DFT results

In3Sc2Au2Zn (P-4m2); OFR2; density of states within about 0.2 eV of the Fermi level 0.419 states/eV per atom
RhIr (No. 164); LDA; density of states within about 0.2 eV of the Fermi level 1.348 states/eV per atom; mean Fermi velocity 4.494 10⁵ m/s
Ni2Sn (P4/nmm); PBEsol; density of states within about 0.2 eV of the Fermi level 0.541 states/eV per atom; shear modulus (Hill average) 51.85 GPa; Young's modulus (Hill average) 139.9 GPa; elastic constant C11 193.8 GPa; elastic constant C12 133.3 GPa; elastic constant C13 120.9 GPa
BaRh<sub>2</sub>GaAs (No. 107), biaxially strained by +1% in the (100) plane, cell otherwise fixed; HSE06; density of states within about 0.2 eV of the Fermi level 0.206 states/eV per atom; energy relative to the unstrained cell 2.073 meV/atom; mean in-plane stress, positive in tension 1.521 GPa
Au<sub>3</sub>Cu (No. 221), -4.5% strain applied along the [111] axis; TASK (remark: doubtful); density of states within about 0.2 eV of the Fermi level 0.272 states/eV per atom; mean Fermi velocity 10.21 10⁵ m/s
Ta<sub>3</sub>Nb<sub>5</sub>Au<sub>2</sub> (No. 38), pressure: 8 GPa; r2SCAN; density of states within about 0.2 eV of the Fermi level 0.840 states/eV per atom
Zr<sub>2</sub>GeAsTe<sub>2</sub> (No. 115); HSE06+D3(BJ); density of states within about 0.2 eV of the Fermi level 0.244 states/eV per atom
Ga<sub>4</sub>N<sub>3</sub>Sb (No. 6); HSE06; density of states within about 0.2 eV of the Fermi level 0.144 states/eV per atom
PtAgCu<sub>2</sub> (No. 139); r2SCAN; density of states within about 0.2 eV of the Fermi level 0.257 states/eV per atom; mean Fermi velocity 9.340 10⁵ m/s; Drude plasma energy (mean over directions) 6.565 eV; Drude plasma energy (in the basal plane) 6.212 eV; Drude plasma energy (along c) 7.219 eV; resistivity times mean free path, ρλ (mean over directions) 10.90 10⁻¹⁶ Ω m²
IrRhZnAl (No. 216), (110) plane strained biaxially by -2.4%; LAK; density of states within about 0.2 eV of the Fermi level 0.224 states/eV per atom; mean Fermi velocity 10.09 10⁵ m/s
TiMoAl<sub>4</sub> (No. 38); HSE06; density of states within about 0.2 eV of the Fermi level 0.291 states/eV per atom
Ti<sub>2</sub>N (No. 164), shear strain of +3.6% between the [11-20] and [1-100] directions; HSE06; density of states within about 0.2 eV of the Fermi level 0.658 states/eV per atom; mean Fermi velocity 3.203 10⁵ m/s; energy relative to the unstrained cell 8.835 meV/atom; shear stress 6.198 GPa
ZrTa<sub>2</sub>Mo<sub>6</sub> (No. 162); r2SCAN (remark: doubtful: the average over energy may be far from the value at the Fermi level itself, and can even change the other way); density of states within about 0.2 eV of the Fermi level 0.619 states/eV per atom
Ta2TiNb3 (R-3m); LAK; density of states within about 0.2 eV of the Fermi level 1.046 states/eV per atom
Cd<sub>3</sub>S<sub>2</sub>Se (No. 71); PBEsol; density of states within about 0.2 eV of the Fermi level 0.172 states/eV per atom
IrNiPb<sub>4</sub> (No. 123); PBEsol; density of states within about 0.2 eV of the Fermi level 0.461 states/eV per atom; shear modulus (Hill average) 23.80 GPa; Young's modulus (Hill average) 65.25 GPa; elastic constant C11 115.7 GPa; elastic constant C12 77.43 GPa; elastic constant C13 58.43 GPa